{"formula": "Ti8CN7", "sg": "Cmmm, No. 65", "case": "+3% biaxial (001) strain at constant perpendicular cell length", "xc": "DFT-r2SCAN", "DOS near EF (about ±0.4 eV) [states/eV per atom]": 0.421, "elastic strain energy [meV/atom]": 34.87, "average of the two in-plane principal stresses (tension taken as positive) [GPa]": 18.25}
{"formula": "perovskite SrCrO3", "xc": "r2SCAN+rVV10", "remark": "doubtful", "DOS near EF (about ±0.4 eV) [states/eV per atom]": 0.554}